Calculated properties

* tetragonal CoMnNi2 [No. 123]: r²SCAN electronic DOS at the Fermi energy 0.50 per eV per atom
* monoclinic La3Ni2Y [No. 12]: r²SCAN electronic DOS at the Fermi energy 0.89 per eV per atom
* monoclinic Al7Mg5O16 [No. 10]: r²SCAN electronic DOS at the Fermi energy 0.22 per eV per atom
* Mg2Pd2Ga [C2/c]: r²SCAN electronic DOS at the Fermi energy 0.31 per eV per atom